Within r2SCAN meta-GGA, orthorhombic Ag2 F5 Pd1 in Immm, orthorhombic is found to have a valence-band separation E$_{v1}$ − E$_{v2}$ within the VBM spin channel of 0.76 eV.
monoclinic Ca1 F10 Fe2 in Pc, monoclinic was studied in r2SCAN+U, where its valence-band separation E$_{v1}$ − E$_{v2}$ within the VBM spin channel equals 0.50 eV.
orthorhombic Li1 Np1 S3 Tl1 in Cmcm, orthorhombic was studied in r2SCAN meta-GGA, where its valence-band separation E$_{v1}$ − E$_{v2}$ within the VBM spin channel equals 0.02 eV.
triclinic Fe4 Mg3 Mo6 O24 in P-1, triclinic was studied in r2SCAN+U, where its valence-band separation E$_{v1}$ − E$_{v2}$ within the VBM spin channel equals 0.00 eV.
Within r2SCAN+U, Rb3CeAc2O6 in C2/m is found to have a valence-band separation E$_{v1}$ − E$_{v2}$ within the VBM spin channel of 2.63 eV and an energy separation between the spin-up and spin-down valence-band maxima of 2.64 eV.
Within r2SCAN+U, orthorhombic dysprosium orthoferrite is found to have a valence-band separation E$_{v1}$ − E$_{v2}$ within the VBM spin channel of 0.00 eV.
monoclinic Mg2 Na3 O6 Os1 in C2/m, monoclinic was studied in r2SCAN meta-GGA, where its valence-band separation E$_{v1}$ − E$_{v2}$ within the VBM spin channel equals 0.13 eV.
Within r2SCAN meta-GGA, CuPtO2 in Pmna is found to have a valence-band separation E$_{v1}$ − E$_{v2}$ within the VBM spin channel of 0.00 eV.